DFT results

ZrTiMo2Si4 in Pmm2, uniaxial [001] strain of -1% by LAK -> DOS near E_F (about ±0.2 eV) 0.493 states/eV per atom